optB86b-vdW+SOC run on LaNiO2 in P4/mmm finished: density of states within about 0.4 eV of the Fermi level = 0.317 states/eV per atom, largest spin moment on one atom = 0.129 μB, largest orbital moment on one atom, in size = 0.021 μB
r²SCAN+rVV10 run on HfNi7Mn8 in I4/mmm, dopants on nearby sites finished: density of states within about 0.4 eV of the Fermi level = 0.471 states/eV per atom, spin polarisation near the Fermi level = -25.23 %, net spin moment of the cell = 70.33 μB, largest spin moment on one atom = 3.860 μB, interaction energy of the pair (negative for attraction) = -0.426 eV
r²SCAN+SOC run on HgSb2 in P-3m1, substitutional Bi impurity at the Sb site, 16.7% Bi doping finished: density of states within about 0.4 eV of the Fermi level = 0.344 states/eV per atom
LDA (VWN) run on NbAu2 in P6/mmm finished: density of states within about 0.4 eV of the Fermi level = 0.379 states/eV per atom
r²SCAN+D3(BJ) run on In3Te4 in R-3m, substitutional Sr impurity at the In site (site 1 of 2), 1 of 12 replaced finished: density of states within about 0.4 eV of the Fermi level = 0.201 states/eV per atom
DFT (r2SCAN) run on La4Zn3Ga in R-3m finished: density of states within about 0.4 eV of the Fermi level = 0.908 states/eV per atom
hybrid DFT (HSE06) run on Ba6In2O in P2_1/c finished: density of states within about 0.4 eV of the Fermi level = 0.843 states/eV per atom
DFT-PBEsol run on NiAl in I41/amd, neutral O interstitial, 36-atom cell finished: density of states within about 0.4 eV of the Fermi level = 0.276 states/eV per atom
DFT-PBEsol run on SbVO4 in I4_1md, neutral vanadium monovacancy, cell size N_atoms = 24 finished: density of states within about 0.4 eV of the Fermi level = 0.181 states/eV per atom, spin polarisation near the Fermi level = 65.29 %, net spin moment of the cell = 2.933 μB, largest spin moment on one atom = 0.940 μB
DFT-PBEsol run on Pd7AuNi4Zn4 in Immm, dopants on nearby sites finished: density of states within about 0.4 eV of the Fermi level = 1.111 states/eV per atom, spin polarisation near the Fermi level = -26.60 %, net spin moment of the cell = 2.992 μB, largest spin moment on one atom = 0.376 μB
r²SCAN+rVV10 run on Ti8Al2C3NO2 in Cm finished: density of states within about 0.4 eV of the Fermi level = 0.295 states/eV per atom
r²SCAN+SOC run on NiB (nickel monoboride) in C2/c, substitutional Ga impurity at the B site, 1 of 16 replaced finished: density of states within about 0.4 eV of the Fermi level = 0.435 states/eV per atom
HSE12 run on Te3As4 in R-3m (remark: doubtful) finished: density of states within about 0.4 eV of the Fermi level = 0.167 states/eV per atom
DFT-PBEsol run on MoN (molybdenum mononitride) in P6_3/mmc, substitutional Zr impurity at the Mo site (site 1 of 2), 1 of 36 replaced finished: density of states within about 0.4 eV of the Fermi level = 0.411 states/eV per atom
DFT-PBEsol run on picotpaulite (Fe2TlS3) finished: density of states within about 0.4 eV of the Fermi level = 0.588 states/eV per atom
vdW-DF2 run on Zr6RhAs2 in P31m, neutral As antisite on the Zr site (14-fold site), cell size N_atoms = 27 finished: density of states within about 0.4 eV of the Fermi level = 0.744 states/eV per atom